| Compound | Symmetry | System | Functional | Remark | Result |
|---|---|---|---|---|---|
| Ta | Im-3m | vacancy-mediated Co diffusion on the Ta sublattice, path: the lowest for long-range travel | PBEsol | this method missed its lab check | migration volume (positive if pressure raises the barrier) 2.6 Å³; slope of the migration barrier with tensile biaxial strain in the (110) plane (minimum over orientations) -50 meV/%; slope of the migration barrier with tensile biaxial strain in the (110) plane (maximum over orientations) -14 meV/%; slope of the migration barrier with tensile strain under uniaxial stress along [100] -9 meV/% |
| diamond (C) | - | Be_C–Mg_C center, charge -2, atom: Be with 6 C at 1.61 to 1.95 Å and 1 Mg at 1.92 Å, part of the defect | r2SCAN ΔSCF | such values missed their lab check, which had only other elements; one k-point can split like atoms by about 0.3 eV | core-level Be 1s binding-energy shift (relative to Be on C's site at charge -2) 4.32 eV |
| amorphous indium zinc oxide with an atomic In:Zn ratio of 1:3 | - | Zn atom (with a share of the trapped electrons; neighbours O at 1.97, 2.19 and 2.20 Å; nearest metal Zn at 2.45 Å; 2.84 Å from the defect) at interstitial H (charge -1; as a hydroxyl; nearest metals Zn at 2.5 Å, Zn at 2.6 Å, Zn at 2.7 Å, Zn at 2.7 Å and Zn at 2.8 Å) | r²SCAN | a learned potential made the glass; it may ionize in a larger cell; metals trap two of the electrons, and in HSE06 such forms are almost never as stable as charge +1; includes a lasting rearrangement of the glass | gain of s electrons in the atom's sphere (relative to the same atom without the defect) 0.05 |
| 4H-SiC | P63mc | Ga on Si's site next to vanadium (V, which isn't a vacancy) on Si's site, 4H polytype, charge 0, on the Si site with 4 C at 1.89 to 1.90 Å and the Si site with 4 C at 1.88 to 1.89 Å, atom: C with 1 V at 1.87 Å, 2 Si at 1.87 Å and 1 Ga at 2.05 Å, 1.9 Å from the defect | PBEsol ΔSCF on r2SCAN geometries | such values missed their lab check | core-level C 1s binding-energy shift (relative to the same site in the perfect crystal) -0.22 eV; core-level C 1s binding-energy shift (relative to the mean over C's sites in the perfect crystal) -0.19 eV |
| IrO2 | P42/mnm | interstitial C diffusion, at rest C takes a site of O and pushes that atom out, in the fastest direction, along [001] | r2SCAN + harmonic transition-state theory | not checked against measurements; most of the impurity would be trapped at vacancies, so a measured diffusivity would be lower | log10 of the diffusivity in m²/s (100 °C) -29.7; log10 of the diffusivity in m²/s (400 °C) -19.5; log10 of the diffusivity in m²/s (800 °C) -14.8; activation energy of diffusion (Arrhenius slope at 400 °C) 1.68 eV; log10 of the diffusion prefactor D0 in m²/s (400 °C) -6.9 |
| nitrogen diffusion from below toward the Mo(100) surface | - | the most weakly bound atom of an adsorbed layer of 5.0 N atoms/nm² (4 per cell), with the others left on the surface, from its most stable site up to 2.15 Å deep to that on the surface | r2SCAN+rVV10 on rescaled rev-vdW-DF2 geometries | not checked against measurements | overall barrier (without zero-point energy) 0.13 eV |
| CH3CHCHN(CH3)CH3* on Al/Cu-terminated θ-CuAl2(101) | - | - | optB88-vdW//rev-vdW-DF2 | the same calculation in rev-vdW-DF2 missed its lab check | adsorption energy (negative if bound) -1.03 eV; formation energy (against CH4(g), NH3(g) and H2(g)) 3.93 eV |
| glassy GeSe2 | - | reaction Ge-Se + NH3 → Ge-NH2 + H-Se of one molecule with one Ge-Se bond, lowest found in a search over such bonds | r2SCAN on r2SCAN+rVV10 geometries | the same calculation in r2SCAN+rVV10 missed its lab check on reaction energies; a learned potential made the glass | reaction energy (from the free gas and the empty glass, negative if favourable) 0.22 eV |